Computed values

MoHfBa2O6 in I4/mmm
functional: r2SCAN+U and HSE06
static dielectric constant: 29.4

Ti2HfN3 in Immm
functional: DFT (r2SCAN)
resistivity rise at 300 K: 0.41 % per K
resistivity at 77 K: 2.5 μΩ cm
resistivity of 8nm wire along best of three axes at 300 K: 28 μΩ cm
current weighted mean free path at 300 K: 3.3 nm
Drude lifetime at 300 K: 4.3 fs
electronic thermal conductivity by Wiedemann Franz at 300 K: 32 W/(m K)